DFT results

* W-Cr-Rh compound WCrRh6 in P-6m2: r²SCAN magnetic moment per atom 0.00 μB/atom
* Mn-Pd-Pt compound Mn2PdPt5 in Pbam: r²SCAN magnetic moment per atom 1.16 μB/atom
* thallium silver neptunium oxide (Tl4AgNp3O12) in Im-3m: r2SCAN+U magnetic moment per atom 0.00 μB/atom
* zirconium cobalt phosphide (ZrCo3P2) in C2/m: r²SCAN magnetic moment per atom 0.13 μB/atom
* K2Pd2USe4 in C2/m: r2SCAN+rVV10 magnetic moment per atom 0.00 μB/atom
* Sr2Cu2GaAlO7 in Ima2: r²SCAN magnetic moment per atom 0.00 μB/atom
* CuGa2SeS3 in P1: r²SCAN magnetic moment per atom 0.14 μB/atom
* vanadium(III) oxyfluoride (VOF) in Pnma: r2SCAN+U magnetic moment per atom 0.67 μB/atom
* Sc4Mg3Co2 in P2/m: r²SCAN magnetic moment per atom 0.00 μB/atom
* CrTi5(PO4)6 in P1: r2SCAN+U magnetic moment per atom 0.06 μB/atom
* nickel plutonium fluoride (NiPuF6) in R-3: r2SCAN+U magnetic moment per atom 0.25 μB/atom
* sodium manganese nitride (Na2MnN2) in Ibam: r²SCAN magnetic moment per atom 0.00 μB/atom
* LaNiO3 in Pm-3m: r2SCAN+U magnetic moment per atom 0.20 μB/atom
* Ti-Co-Rh-Sn compound TiCoRhSn in F-43m: r²SCAN magnetic moment per atom 0.50 μB/atom
* Ti-Ni compound TiNi12 in I4/mmm: r²SCAN magnetic moment per atom 0.47 μB/atom
* CoNb3(PO4)6 in P1: r2SCAN+U magnetic moment per atom 0.12 μB/atom
* manganese scandium oxide (MnSc3O7) in P2_1: r2SCAN+U magnetic moment per atom 0.00 μB/atom
* Ni-Pt-Cu compound NiPt2Cu in I4/mmm: r²SCAN magnetic moment per atom 0.41 μB/atom
* trirutile cobalt antimonate: r2SCAN+U magnetic moment per atom 0.00 μB/atom
* Gd4NS3Cl3 in P6_3mc: r²SCAN magnetic moment per atom 0.00 μB/atom
* scandium iron silicide (Sc2Fe3Si) in P6_3/mmc: r²SCAN magnetic moment per atom 0.00 μB/atom
* CdZnCo2F8 in Cmmm: r2SCAN+U magnetic moment per atom 0.00 μB/atom
* cobalt gold fluoride (CoAuF5) in C2/c: r2SCAN+U magnetic moment per atom 0.00 μB/atom
* Heusler Co2TaAl: r²SCAN magnetic moment per atom 0.50 μB/atom; vs experimental value: saturation moment per atom = 0.375 μB (L2_1)